Calculated properties

- polar orthorhombic (Pca21) HfO2 with Ce on 6.25% of the cation sites, (111) film, +3% biaxial strain, Hf30Ce2O64 SQS cell, homogeneous polarization switching via Pbcm with O crossing the cation planes: HSE06 on r²SCAN+rVV10 geometries theoretical E_g (at the transition state) 3.69 eV
- freestanding ZrO2 membrane with (100) faces and 6 cation layers, derived from the antipolar orthorhombic Pbca polymorph, planes indexed in a 10.1 × 5.3 × 5.1 Å lattice, strained by +3% along both in-plane axes, bare surfaces: r²SCAN+rVV10 (remark: not checked against measurements; it may have no barrier to the lower form; only metastable; the k-mesh can miss a band edge) electron affinity measured from the bulk E_C to the mean of the two surface vacuum levels 3.79 eV
- α-cristobalite SiO2(101) with 2.4 OSiMe3 and 2.4 OH per nm², surface Si atom (bonded to O and 2 C, and to Cl of the adsorbate; 1.3 Å below the adsorbate-free surface's top heavy atom) beside reacted Cl2 (split into CH3Cl (with CH3 from the slab, with no bond to the surface) and Cl (on Si)), coverage 0.61 per nm²: r²SCAN ΔSCF on r²SCAN+rVV10 geometries (remark: its lab check passed, but had no case like this; one of several forms of this termination; other products may be lower) Si 2p3/2 XPS binding energy referred to the vacuum level of the surface before adsorption and calibrated to a single measured peak 106.59 eV, Si 2p3/2 core-level shift with respect to the substrate line -1.26 eV, initial-state component of the Si 2p3/2 binding energy shift with respect to the substrate line -0.93 eV, core-hole screening contribution to the Si 2p3/2 BE shift relative to the substrate signal -0.33 eV
- P42/nmc tetragonal ZrO2, Mg on 3.12% of cation sites, compensating O vacancies on 1.56% of O sites, +2% biaxial strain relative to the polar phase's (111) plane, lowest-energy orientation for this phase, one Zr31MgO63 SQS cell: DFT (r2SCAN) (remark: not checked against measurements; the tetragonal cell is distorted, and is tetragonal only on average) pseudocubic lattice parameter, shortest axis 5.124 Å, intermediate pseudocubic lattice parameter 5.129 Å, longest edge of the pseudocubic cell 5.248 Å
- gas-phase reaction Zr(NMe2)3(NiPr2) → Zr(NMe2)3 + NiPr2: a collision-limit estimate on ωB97M(2)//PBE0-D3(BJ) (remark: not checked against measurements) common logarithm of an upper bound on the high-pressure-limit rate constant in s⁻¹ at 200 °C -21.1, common logarithm of an upper bound on the high-pressure-limit rate constant in s⁻¹ at 300 °C -13.8, common logarithm of an upper bound on the high-pressure-limit rate constant in s⁻¹ at 400 °C -8.8
- splitting of chemisorbed CH3CCH into adsorbed CH2CCH and a hydrogen adatom on Si-terminated CoSi2(111): harmonic transition-state theory on r²SCAN+rVV10//rev-vdW-DF2 (remark: the same calculation in rev-vdW-DF2 missed its lab check on barriers) log10 of the forward rate constant in s⁻¹ at 200 °C -1.9, log10 of the forward rate constant in s⁻¹ at 300 °C 0.7, log10 of the forward rate constant in s⁻¹ at 400 °C 2.5, log₁₀(k_−1/s⁻¹), reverse step, per site with θ = 1 for each reacting adsorbate, T = 300 °C 5.5, log10 of the reactive sticking coefficient at 300 °C 0.0
- a-Si3N4 surface bearing 4.3 NH2 groups and 4.3 NH groups per nm², reaction N-H* + Ta(NtBu)(NMe2)3 → N-Ta(NHtBu)(NMe2)3* (Ta(NtBu)(NMe2)3 = (tert-butylimido)tris(dimethylamido)tantalum), cell footprint 1.16 nm²: rev-vdW-DF2//r²SCAN+rVV10 (remark: not checked against measurements; its edge-sharing tetrahedra may be unusually reactive; one patch of a glass that a learned potential made; the slab has a lower form) reaction energy with the products still adsorbed, referenced to the separated reactants -1.17 eV
- isolated Rb⁰–Y⁰ atom pair, head-on approach along the lowest potential curve found, at the stated c.m. energy: scalar-relativistic CCSD(T) (remark: not checked against measurements) distance of closest approach at 1 eV 2.649 Å, distance of closest approach at 3 eV 2.269 Å, distance of closest approach at 10 eV 1.885 Å, distance of closest approach at 30 eV 1.544 Å, distance of closest approach at 100 eV 1.197 Å, distance of closest approach at 300 eV 0.904 Å